Computed values

4.5×10²⁰ cm⁻³ B-doped SiC (polytype 3C, F-43m, C-site dopant fraction 0.926%) (periodic array of neutral dopants, at the undoped r2SCAN lattice, no spin-orbit coupling) was studied in TASK on r2SCAN geometries (remark: not checked against measurements; its carriers are neither clearly free nor bound; the valence band edge is ill-defined), where its computed majority-spin in-gap impurity band centroid above the valence band edge equals 0.07 eV, its computed minimum energy E_min of the impurity-derived majority-spin gap states (vs. VBM) equals 0.03 eV, its computed in-gap IB maximum, E_max − Ev (majority spin) equals 0.13 eV, its electron filling of the in-gap majority-spin dopant band equals 96 %, its fraction of the majority-spin in-gap impurity band localized on B equals 11 % and its contribution from the neighbours of B to the impurity band in the band gap (majority spin) equals 11 %.
heavily niobium-doped β-Ga2O3 (C2/m) with dopants occupying 4.17% of the gallium sites (1.6×10²¹ atoms/cm³) (periodic array of neutral dopants, site beside 6 O, at the undoped r2SCAN lattice, site symmetry m, no spin-orbit coupling) was studied in HSE06 on r2SCAN geometries (remark: not checked against measurements; dopant states pin the Fermi level, so the carrier count is an estimate), where its computed majority-spin in-gap impurity band centroid above the valence band edge equals 4.03 eV, its computed minimum energy E_min of the impurity-derived majority-spin gap states (vs. VBM) equals 3.95 eV, its computed in-gap IB maximum, E_max − Ev (majority spin) equals 4.07 eV, its electron filling of the in-gap majority-spin dopant band equals 100 %, its fraction of the majority-spin in-gap impurity band localized on Nb equals 82 % and its contribution from the neighbours of Nb to the impurity band in the band gap (majority spin) equals 8 %.
Within r²SCAN, 4.5×10²⁰ cm⁻³ In-doped SiC (polytype 3C, F-43m, C-site dopant fraction 0.926%) (periodic array of neutral dopants, at the undoped r2SCAN lattice, no spin-orbit coupling) (remark: not checked against measurements) is found to have a computed majority-spin in-gap impurity band centroid above the valence band edge of 1.21 eV, a computed minimum energy E_min of the impurity-derived majority-spin gap states (vs. VBM) of 1.15 eV, a computed in-gap IB maximum, E_max − Ev (majority spin) of 1.28 eV, an electron filling of the in-gap majority-spin dopant band of 100 %, a fraction of the majority-spin in-gap impurity band localized on In of 30 % and a contribution from the neighbours of In to the impurity band in the band gap (majority spin) of 24 %.
Within LAK on r2SCAN+rVV10 geometries, WS2 (2H polytype, P63/mmc) containing 5.7×10²⁰ Br atoms per cm³ on 1.56% of its S lattice sites (bulk layered crystal, periodic array of neutral dopants, at the undoped r2SCAN+rVV10 lattice, no spin-orbit coupling) (remark: not checked against measurements; its carriers are neither clearly free nor bound) is found to have a computed majority-spin in-gap impurity band centroid above the valence band edge of 1.14 eV, a computed minimum energy E_min of the impurity-derived majority-spin gap states (vs. VBM) of 0.98 eV, a computed in-gap IB maximum, E_max − Ev (majority spin) of 1.27 eV, an electron filling of the in-gap majority-spin dopant band of 59 %, a fraction of the majority-spin in-gap impurity band localized on Br of 8 % and a contribution from the neighbours of Br to the impurity band in the band gap (majority spin) of 52 %.